Computed values

| Formula | Symmetry | System | Method | Calculated E_g (direct) [eV] | measured |
|---|---|---|---|---|---|
| CsRbIn2BrCl5 | Imm2 | - | DFT (PBEsol) | 1.695 | - |
| Sn₂HfBa₃O₉ | P4/mmm | - | DFT (PBE) | 1.839 | - |
| GeTiO₄ | Cmmm | - | B3LYP | 3.146 | - |
| Ti₂ScKO₆ | I4̄2m | - | r2SCAN meta-GGA | 2.418 | - |
| InScSe₃ | P3m1 | - | GW (G₀W₀@PBE) | 2.141 | - |
| AlSc₃O₆ | R3̄ | - | r²SCAN0 | 7.268 | - |
| CuPt-ordered Ga2PAs | R3m | -0.75% biaxial strain in the (11-20) plane | r²SCAN+D3(BJ) | 1.500 | GaP0.5As0.5 (alloy, F-43m): smallest direct gap = 2.04 eV (polycrystal, 1e+17 carriers per cm³, 300 K, electroreflectance) |
| Cd3Se2Te | Cmc21 | +2% biaxial strain in the (010) plane, other dimensions held | DFT (PBEsol) | 0.166 | - |